Simulation summary

DFT-PBEsol run on BaTi4O6 (space group P4/mmm, #123), manganese incorporated on the titanium sublattice (4-fold site), substituted fraction x = 1/12 (remark: doubtful: the cell isn't fully relaxed) finished: density of states within about 0.4 eV of the Fermi level = 0.388 states/eV per atom, spin polarisation near the Fermi level = -5.02 %, net spin moment of the cell = 1.263 μB, largest spin moment on one atom = 1.489 μB